Computed values

O4SiZr in Pmc21; DFT-PBEsol (remark: doubtful); electron band mass: 1.46 m₀
Al2B3N5 in C2, (100) surface, 12.5 Å film; DFT-PBE; valence band maximum below the vacuum level: 5.60 eV
MnMo in Cmmm, (010) face, 10.6 Å slab; DFT-PBE (remark: doubtful); near-Fermi-level density of states (DOS, window half-width ≈ 0.2 eV): 1.118 states/eV per atom; spin polarisation in the vicinity of the Fermi level: 25.81 %; largest single-site spin moment (m_max): 2.143 μ_B
Ca2CuO2Br2, neutral Ca vacancy in a sheet, 28-atom cell, from the pure elements; DFT-r2SCAN; formation energy E_f: 6.64 eV
Ca4OS11Zr4 in P1; DFT-PBEsol (remark: doubtful: it includes the strain energy of another functional's geometry); ΔE_f: -1.91 eV atom⁻¹
Br4CaCd in C2/m, ultrathin sheet, 1-layer-thick film; HSEsol; calculated minimum vertical band gap: 4.593 eV
MoSTe in P63mc, sheet, 1 layer; PBE+D3(BJ) (remark: doubtful); electron affinity (EA): 3.27 eV
NbWO4 in P-421m; DFT-r2SCAN; mean atomic volume: 11.5 Å³/atom
Hf2O8TiZr in P-42m; B3LYP; calculated bandgap: 5.28 eV
AlC4Ga3Li4 in P-43m; DFT (LDA); mean atomic volume: 9.6 Å³/atom
AsLiMn in P4/nmm, neutral lithium-on-arsenic antisite defect (Li_As), 24 atoms/cell; DFT-r2SCAN; total spin moment per cell: 0.001 μ_B; largest single-site spin moment (m_max): 3.813 μ_B
CuPt-type AsGa2Sb, (11-20) face, 6.3 Å slab; DFT-PBE; surface energy γ: 0.49 J/m²
Ag2Fe3NiPt6 in C2/m; MACE-MPA-0 (machine-learned potential); mean atomic volume: 14.8 Å³/atom
GeMoSi in I4mm, (110) face, 7.0 Å slab; DFT (LDA) (remark: doubtful: it includes the strain energy of another functional's geometry); surface energy γ: 2.22 J/m²
Si3Sn in C2/m, (110) face, d_slab = 11.6 Å, hydrogen termination; DFT-PBEsol; surface energy γ relative to the bulk crystal and gas-phase H2: 0.251 J/m²
AlCo in P63/mmc, (10-10) face, 4.6 Å slab; DFT-PBE (remark: doubtful: the cells may differ in a second way, such as a distortion that only some of them made, so their differences needn't come from the stated change); net magnetization: 0.28 μB per atom
WZ AlAs; DFT (LDA); a-axis lattice constant: 3.983 angstrom; lattice parameter c: 6.547 angstrom
GaAl in R-3m; PBE+D3; calculated bandgap: 0.00 eV
GaInN2 in Cm, (010) face, 8.5 Å slab; DFT-r2SCAN; electron affinity (EA): 4.67 eV
Ga2Al2PAs3 in P1, neutral Ga-on-As antisite (site 3 of 3), 32-atom cell; DFT-r2SCAN; largest single-site spin moment (m_max): 0.261 μ_B
C in Fmmm, neutral hydrogen interstitial (H_i), 48-atom cell, μ_i = μ_i(pure element); r²SCAN+rVV10 (remark: doubtful); formation energy E_f: 2.22 eV
As2IrLaNi in Cmme; DFT-PBE; near-Fermi-level density of states (DOS, window half-width ≈ 0.4 eV): 0.541 states/eV per atom
C3HfNbTa in I4mm, (110) face, 6.8 Å slab; DFT-PBE; average nearest-neighbor distance: 2.187 angstrom; z_max − z_min of the slab's atomic positions: 4.631 angstrom; shortest interatomic distance d_min: 2.087 angstrom
α-N4Si3 in P31c, silicon-site gallium (Ga_Si) (site 2 of 2), substitution level 1/12; DFT-PBEsol (remark: doubtful: it includes the strain energy of another functional's geometry); ΔE_sub: 3.56 eV
HScTe3Zn2 in P-6m2, (11-20) face, 9.7 Å slab; AM05; electron affinity (EA): 4.08 eV
SnGeO4 in P21/c; rigid-ion Morse (force field); bulk modulus B: 255 GPa
AlBGaP3 in Pm; DFT-PBE; electron band mass: 0.48 m₀
VMoNi4 in C2/m, (100) surface, 6.3 Å film; DFT-PBE; near-Fermi-level density of states (DOS, window half-width ≈ 0.2 eV): 0.934 states/eV per atom
BaCaF2Cl2 in P4mm; HSE06@PBE; calculated max. energy gap near E_F: 6.449 eV; calculated occupied-unoccupied gap: 6.449 eV
Co3Mn in Pm-3m; SCAN; calculated bandgap: 0.00 eV
3C-SiC in F-43m, neutral C vacancy, 54-atom cell, Si-rich; DFT-PBE; formation energy E_f: 3.89 eV
Mn2O7PV in Cm; PBEsol+U; largest single-site spin moment (m_max): 4.425 μ_B